TaW₂MoN₄ [P3̄m1, no. 164]; rSCAN; electronic DOS in a window of about ±0.2 eV centered on the Fermi energy 0.411 states/eV per atom
HfSnSe₄ [R3̄m, no. 166]; PBE; electronic DOS in a window of about ±0.2 eV centered on the Fermi energy 0.346 states/eV per atom
AuPdZn₂ [Fm3̄m, no. 225]; PBEsol; electronic DOS in a window of about ±0.2 eV centered on the Fermi energy 0.324 states/eV per atom; ⟨v_F⟩ 11.05 10⁵ m/s
NbTiS₄ [P6̄m2, no. 187], under +3.38% shear between [112̄0] and [11̄00]; r2SCAN+rVV10; electronic DOS in a window of about ±0.2 eV centered on the Fermi energy 0.482 states/eV per atom
Cu₂Ni₃Sn₂ [Cm, no. 8], ε_biax = +2.4% in the (100) plane; PBEsol; electronic DOS in a window of about ±0.2 eV centered on the Fermi energy 0.633 states/eV per atom
TiZnGa₂ [P4/mmm, no. 123]; PBEsol; electronic DOS in a window of about ±0.2 eV centered on the Fermi energy 0.304 states/eV per atom; ⟨v_F⟩ 6.389 10⁵ m/s
AlB2-type hafnium diboride [P6/mmm, no. 191], +2.4% biaxial strain in (0001), no Poisson relaxation; PW91; electronic DOS in a window of about ±0.2 eV centered on the Fermi energy 0.112 states/eV per atom; strain energy per atom 21.46 meV atom⁻¹; mean in-plane stress σ_∥ (positive = tensile) 14.33 GPa
TiVSe₂Te₂, nanosheet, both in-plane lattice constants changed by -1%; PBEsol; electronic DOS in a window of about ±0.2 eV centered on the Fermi energy 0.591 states/eV per atom; spin polarization P close to the Fermi level 32.58 %; largest local magnetic moment (spin contribution) 1.085 μ_B; strain energy per atom 1.682 meV atom⁻¹; avg. in-plane σ_2D (tension > 0) -0.732 N/m
Ni₃Au₃Sn₂ [R3̄m, no. 166]; optB86b-vdW; electronic DOS in a window of about ±0.2 eV centered on the Fermi energy 0.456 states/eV per atom
ZrSi (zirconium monosilicide) [Cmmm, no. 65], in the TiSi lattice; PBE; electronic DOS in a window of about ±0.2 eV centered on the Fermi energy 0.342 states/eV per atom
Si₂CGe [Pm, no. 6], uniaxially strained by +0.8% along [001]; PBEsol; electronic DOS in a window of about ±0.2 eV centered on the Fermi energy 0.088 states/eV per atom
GeSb₂Se₂Te₂ [R3̄m, no. 166], ε_biax = +3% in the (0001) plane; r²SCAN; electronic DOS in a window of about ±0.2 eV centered on the Fermi energy 0.194 states/eV per atom; strain energy per atom 11.84 meV atom⁻¹; mean in-plane stress σ_∥ (positive = tensile) 2.183 GPa
CdNi₃O₄ [Pm3̄m, no. 221], uniaxially strained by -0.5% along [111]; LDA; electronic DOS in a window of about ±0.2 eV centered on the Fermi energy 0.834 states/eV per atom
rock-salt ScSb [Fm-3m], +1% uniaxial strain along [001]; LDA; electronic DOS in a window of about ±0.2 eV centered on the Fermi energy 0.188 states/eV per atom; ⟨v_F⟩ 6.889 10⁵ m/s; strain energy per atom 1.177 meV atom⁻¹; σ (uniaxial, tension positive) 1.655 GPa
MnCoPt6 [R-3m]; PBE; electronic DOS in a window of about ±0.2 eV centered on the Fermi energy 1.234 states/eV per atom; spin polarization P close to the Fermi level -23.71 %; largest local magnetic moment (spin contribution) 3.839 μ_B
RuSi₂ [Fm3̄m, no. 225], in the NiSi₂ lattice; PBE; electronic DOS in a window of about ±0.2 eV centered on the Fermi energy 0.645 states/eV per atom; ⟨v_F⟩ 6.164 10⁵ m/s
LaCu₃Pt₂ [P6/mmm, no. 191], uniaxially strained by +1.6% along [11̄00]; vdW-DF2; electronic DOS in a window of about ±0.2 eV centered on the Fermi energy 0.271 states/eV per atom
cubic CaNbO₃; r²SCAN; electronic DOS in a window of about ±0.2 eV centered on the Fermi energy 0.233 states/eV per atom
theta-tantalum nitride [P6̄m2, no. 187], ε_biax = +1.5% in the (0001) plane; PBE; electronic DOS in a window of about ±0.2 eV centered on the Fermi energy 0.036 states/eV per atom; strain energy per atom 11.62 meV atom⁻¹; mean in-plane stress σ_∥ (positive = tensile) 11.07 GPa
B2 ZrRu [Pm-3m], at 2 GPa; PBEsol; electronic DOS in a window of about ±0.2 eV centered on the Fermi energy 0.297 states/eV per atom; melting temperature 2390 K; vs experiment: ZrRu (CsCl type, Pm-3m) at ambient pressure: melting point 2100 °C, or 2373 K
Os₆Al₂C [P4/mmm, no. 123]; PBE; electronic DOS in a window of about ±0.2 eV centered on the Fermi energy 1.007 states/eV per atom
TaNb₃N₄ [P3m1, no. 156]; PBE; electronic DOS in a window of about ±0.2 eV centered on the Fermi energy 0.273 states/eV per atom
PtMn [P4/mmm, no. 123], ε_biax = +0.5% in the (110) plane; r²SCAN (remark: not the ground state); electronic DOS in a window of about ±0.2 eV centered on the Fermi energy 0.261 states/eV per atom; ⟨v_F⟩ 9.311 10⁵ m/s; spin polarization P close to the Fermi level -8.33 %; largest local magnetic moment (spin contribution) 4.020 μ_B; vs experiment: unstrained PtMn (P4/mmm): ordered moment 4.3 μB (for Mn, atomically ordered)
ZrNb4N5 [Immm]; PBEsol; electronic DOS in a window of about ±0.2 eV centered on the Fermi energy 0.359 states/eV per atom
ZrNbCl₆ [Fm3̄m, no. 225]; PBE; electronic DOS in a window of about ±0.2 eV centered on the Fermi energy 0.696 states/eV per atom
MnP-type nickel monosilicide [Pnma, no. 62], at 3 GPa; PBE; electronic DOS in a window of about ±0.2 eV centered on the Fermi energy 0.252 states/eV per atom
SnCd₃Se₂Te₂ [P4mm, no. 99], ε_biax = +2% in the (001) plane; LDA; electronic DOS in a window of about ±0.2 eV centered on the Fermi energy 0.245 states/eV per atom; strain energy per atom 7.463 meV atom⁻¹; mean in-plane stress σ_∥ (positive = tensile) 2.416 GPa
PtSi (platinum silicide) [P2₁3, no. 198]; WC; electronic DOS in a window of about ±0.2 eV centered on the Fermi energy 0.217 states/eV per atom
Ti₂NbN₃ [P3̄m1, no. 164], +2.4% biaxial strain in (0001), no Poisson relaxation; LDA; electronic DOS in a window of about ±0.2 eV centered on the Fermi energy 0.506 states/eV per atom
Sn5Ge3 [P-43m]; WC (remark: doubtful); electronic DOS in a window of about ±0.2 eV centered on the Fermi energy 0.069 states/eV per atom
face-centered cubic platinum; PBEsol; electronic DOS in a window of about ±0.2 eV centered on the Fermi energy 1.756 states/eV per atom; ⟨v_F⟩ 4.396 10⁵ m/s; G_VRH 66.42 GPa; aggregate Young's modulus Y (VRH) 185.2 GPa; stiffness matrix element C11 363.8 GPa; stiffness matrix element C12 257.2 GPa; vs experiment: shear modulus 61 GPa (polycrystal, 291 K, pure, cast), Young's modulus 171 GPa (298 K, commercially pure), C11 346.7 GPa (single crystal, 300 K), C12 250.7 GPa (fcc, 298 K)
TaNbRu₂ [P4/mmm, no. 123]; rev-vdW-DF2; electronic DOS in a window of about ±0.2 eV centered on the Fermi energy 0.868 states/eV per atom; ⟨v_F⟩ 4.012 10⁵ m/s